First-principles data

formula; space group; system; method; remark; result
hexagonal La2O3; P-3m1; Sr-H pair (Sr_La–H_i), charge -1, spin 1/2, about Cs symmetry, nucleus: La with 7 O at 2.32 to 2.81 Å, 4.76 Å from the atom with the most spin; PBEsol on HSE06 geometries; "this charge is never the stable one; the isotropic part lacks core polarization"; "¹³⁹La isotropic hyperfine coupling constant 28.9 MHz; lanthanum-139 axial hyperfine parameter b (with A∥ = a + 2b) 4.84 MHz"
amorphous Ga-Zn oxide (Ga:Zn = 1:5); -; "Ga atom (bonded to 4 O; 2.92 Å from the defect) at interstitial H (charge +1; as a hydroxyl; nearest metals Zn at 2.3 Å, Zn at 2.3 Å, Zn at 2.4 Å, Zn at 2.6 Å and Zn at 2.9 Å)"; r2SCAN; "not checked against measurements; a learned potential made the glass; without the cell's charged background, about 0.2 eV higher per unit of positive charge; with the core hole its sign may differ"; "initial-state Ga 1s core-level shift (CLS) from the mean Ga binding energy in the defect-free film 0.03 eV; Ga 1s binding energy shift in the initial-state approximation, relative to the same atom without the defect 0.26 eV"
monoclinic ZrO2; P21/c; La-Sc pair (LaZr–ScZr), charge -1, spin 1/2, about C1 symmetry, nucleus: Zr with 7 O at 2.02 to 2.37 Å, 2.09 Å from the atom with the most spin; DD-PBE0 on HSE06 geometries; this charge is never the stable one; "e²qQ/h (⁹¹Zr) -44.0 MHz; net spin within the atom's Voronoi cell -0.017 electrons"
GaN(10-10), with one NH2 on each top Ga and one H on each top N; -; "surface N atom (bonded to 2 H and Ga, and to Mo of the adsorbate; 0.1 Å above the adsorbate-free surface's top heavy atom) beside intact adsorbed MoO2Cl2, coverage 1.01 per nm²"; r2SCAN+rVV10; -; "internuclear distance of the nitrogen-hydrogen bond 1.02 Å; internuclear distance of the nitrogen-gallium bond 1.91 Å; r(N_surf–Mo_ads) 2.40 Å"